{"compound": "Sc₄ZrAu₅", "space_group": "C2/m", "method": "revTPSS", "density [g/cm³]": 10.88, "states at Fermi level [per eV per atom]": 0.88}
{"compound": "Ca2InAl2Si3O12F", "space_group": "P21/m", "method": "r²SCAN", "density [g/cm³]": 3.82, "cohesive energy [eV/atom]": 6.12}
{"compound": "Sr₅CaPb₂O₈", "space_group": "I-42m", "method": "r²SCAN", "density [g/cm³]": 6.23, "energy above competing phases [meV/atom]": 36, "cohesive energy [eV/atom]": 4.99}
{"compound": "Rb₆PtGe₂O₂S₆", "space_group": "P-1", "method": "r²SCAN", "density [g/cm³]": 3.74, "energy above competing phases [meV/atom]": 40, "cohesive energy [eV/atom]": 3.70}
{"compound": "LiYCd2Te4", "space_group": "P-3m1", "method": "r2SCAN+rVV10", "density [g/cm³]": 5.43, "energy above competing phases [meV/atom]": 52, "cohesive energy [eV/atom]": 3.30}
{"compound": "ordered Ge₀.₅Si₀.₅As", "space_group": "Pm", "method": "r²SCAN", "density [g/cm³]": 2.37, "energy above competing phases [meV/atom]": 32, "cohesive energy [eV/atom]": 3.62}
{"compound": "Ba₃Ru₄O₁₂", "space_group": "Im-3m", "method": "r²SCAN", "density [g/cm³]": 6.75, "energy above competing phases [meV/atom]": 109, "cohesive energy [eV/atom]": 5.20, "states at Fermi level [per eV per atom]": 0.24}
{"compound": "MgZn2O3", "space_group": "R3m", "method": "r²SCAN", "density [g/cm³]": 4.76, "energy above competing phases [meV/atom]": 40, "cohesive energy [eV/atom]": 4.24}
{"compound": "YPdGeSi", "space_group": "Cmcm", "method": "r2SCAN+rVV10", "density [g/cm³]": 6.64, "energy above competing phases [meV/atom]": 76, "cohesive energy [eV/atom]": 5.23, "states at Fermi level [per eV per atom]": 0.32}
{"compound": "BeGaBO₄", "space_group": "R-3", "method": "r²SCAN", "density [g/cm³]": 4.08, "energy above competing phases [meV/atom]": 54, "cohesive energy [eV/atom]": 5.93}
{"compound": "Lu2PtO2", "space_group": "P-3m1", "method": "r2SCAN+rVV10", "density [g/cm³]": 12.19, "energy above competing phases [meV/atom]": 226, "cohesive energy [eV/atom]": 7.01}
{"compound": "Cs₂LiNi₃RhTe₆", "space_group": "R-3m", "method": "r2SCAN+rVV10", "density [g/cm³]": 6.12, "cohesive energy [eV/atom]": 3.55}
{"compound": "GeSiB5", "space_group": "C2/m", "method": "r2SCAN+rVV10", "density [g/cm³]": 3.42, "energy above competing phases [meV/atom]": 33, "cohesive energy [eV/atom]": 5.77}
{"compound": "Pb3MnTe4", "space_group": "Pm-3m", "method": "r2SCAN+rVV10", "density [g/cm³]": 7.64, "energy above competing phases [meV/atom]": 89, "cohesive energy [eV/atom]": 3.25}
{"compound": "K₃Tc₄O₁₂", "space_group": "P23", "method": "r2SCAN+rVV10", "density [g/cm³]": 4.38, "energy above competing phases [meV/atom]": 92, "cohesive energy [eV/atom]": 5.09, "states at Fermi level [per eV per atom]": 0.32}
{"compound": "Al6WO12", "space_group": "R-3", "method": "r²SCAN", "density [g/cm³]": 5.20, "energy above competing phases [meV/atom]": 137, "cohesive energy [eV/atom]": 6.31}
{"compound": "Y₂Rh", "space_group": "I4/mmm", "method": "r²SCAN", "density [g/cm³]": 6.13, "energy above competing phases [meV/atom]": 105, "cohesive energy [eV/atom]": 5.12, "states at Fermi level [per eV per atom]": 1.00}
{"compound": "ZrCoIn", "space_group": "P-62m", "method": "r²SCAN", "density [g/cm³]": 8.27, "energy above competing phases [meV/atom]": 60, "cohesive energy [eV/atom]": 4.58, "states at Fermi level [per eV per atom]": 0.67}
{"compound": "antiperovskite YPd₃B", "method": "r²SCAN", "density [g/cm³]": 8.81, "energy above competing phases [meV/atom]": 150, "cohesive energy [eV/atom]": 5.15, "states at Fermi level [per eV per atom]": 0.47}
{"compound": "ScOBr", "space_group": "Pnma", "method": "r2SCAN+rVV10", "density [g/cm³]": 3.89, "cohesive energy [eV/atom]": 5.87}
{"compound": "SmReCo", "space_group": "Cmcm", "method": "r²SCAN", "density [g/cm³]": 12.31, "states at Fermi level [per eV per atom]": 0.691}
{"compound": "Fe₂F₇", "space_group": "Imma", "method": "r2SCAN+U", "density [g/cm³]": 3.29, "energy above competing phases [meV/atom]": 27}
{"compound": "Ge3Ir2Te3", "space_group": "R-3", "method": "r2SCAN+rVV10", "density [g/cm³]": 9.04, "energy above competing phases [meV/atom]": 36, "cohesive energy [eV/atom]": 4.72}
{"compound": "ZnInSbTe", "space_group": "R3m", "method": "r2SCAN+rVV10", "density [g/cm³]": 5.64, "energy above competing phases [meV/atom]": 43, "cohesive energy [eV/atom]": 2.73}
{"compound": "Ta6Co16Si7", "space_group": "Fm-3m", "method": "r²SCAN", "density [g/cm³]": 10.74, "energy above competing phases [meV/atom]": -30, "cohesive energy [eV/atom]": 5.86, "states at Fermi level [per eV per atom]": 0.70}
{"compound": "AlN", "space_group": "Pnnm", "method": "r²SCAN", "density [g/cm³]": 3.24, "energy above competing phases [meV/atom]": 19, "cohesive energy [eV/atom]": 5.80, "observed": "AlN (P63mc): cohesive energy = 266 kcal/mol, or 5.77 eV per atom (atomization energy per formula unit); AlN (wurtzite, P63mc): density = 3.26 g/cm³ (300 K)"}
{"compound": "BaSr₃In₈Ge₁₅", "space_group": "R3", "method": "r²SCAN", "density [g/cm³]": 5.54, "energy above competing phases [meV/atom]": 47, "cohesive energy [eV/atom]": 3.41}
{"compound": "w-BN", "method": "r2SCAN+rVV10", "density [g/cm³]": 3.50, "energy above competing phases [meV/atom]": 42, "cohesive energy [eV/atom]": 6.92, "observed": "density = 3.48 g/cm³ (wurtzite, 300 K); BN (phase not stated): cohesive energy = 308.48 kcal/mol (single crystal, atomization enthalpy at 298.15 K)"}
{"compound": "Sr₂RuC₁₈H₁₈Br₄Cl₂", "space_group": "P-1", "method": "r2SCAN+rVV10", "density [g/cm³]": 2.79, "energy above competing phases [meV/atom]": 81, "cohesive energy [eV/atom]": 4.88}
{"compound": "CsFe4Te4", "space_group": "Pmmm", "method": "r²SCAN", "density [g/cm³]": 5.02, "energy above competing phases [meV/atom]": 25, "cohesive energy [eV/atom]": 3.52}
{"compound": "Ge2B2O7", "space_group": "C2/m", "method": "r²SCAN", "density [g/cm³]": 4.97, "energy above competing phases [meV/atom]": 147, "cohesive energy [eV/atom]": 5.64}
{"compound": "Hf₅CN₄", "space_group": "I4/m", "method": "r²SCAN", "density [g/cm³]": 13.55, "energy above competing phases [meV/atom]": 11, "cohesive energy [eV/atom]": 7.62, "states at Fermi level [per eV per atom]": 0.28}